DFT results

Compound & Theory & Remark & Nearest-neighbor Cr distance at the lowest-energy site [angstrom] & Height above the topmost atom of the clean surface at the most stable adsorption site [angstrom] & Bader charge at the most stable site [e] & Unsigned Hirshfeld spin moment of the adatom in its ground-state adsorption site [μB] \\
\hline
single Mo adatom on the Cu_0.75Cr_0.25 top layer of Cu(100) & GGA-PBEsol & functionals disagree on its spin; the added element's arrangement is assumed & 1.89 & 1.36 & 0.23 & 0.46 \\